r2SCAN ΔSCF on r2SCAN+rVV10 geometries gives an N atom (bonded to 2 C and Hf) of intact adsorbed Hf(NEt2)4 on bare Ru(0001) (coverage 0.63 per nm²) (remark: not checked against measurements) an initial-state part of the N 1s shift (relative to N bonded to 2 C and Hf in gaseous Hf(NEt2)4, after adding the adsorbate-free surface's work function) of 1.82 eV.

HSE predicts that Al on Y's site next to a vacancy of O in cubic Y2O3 in Ia-3 (in its lowest form at each charge) (remark: the supercell may bias an open shell's anisotropy; not checked against measurements) has a ΔE_form at ε_vol = -1.5% (hydrostatic), q = +1, E_F at VBM of -205 meV, a ΔE_form at ε_vol = +1.5% (hydrostatic), q = +1, E_F at VBM of 185 meV, a ΔE_f at -2% biaxial strain in the (001) plane, lowest-energy defect orientation, q = +1, E_F = E_VBM of -300 meV, a ΔE_f at +2% biaxial strain in the (001) plane, lowest-energy defect orientation, q = +1, E_F = E_VBM of 258 meV, a ΔE_form (-1% strain, uniaxial stress ∥ [110], q = +1, E_F at VBM, most stable orientation) of -71 meV and a ΔE_form (+1% strain, uniaxial stress ∥ [110], q = +1, E_F at VBM, most stable orientation) of 32 meV.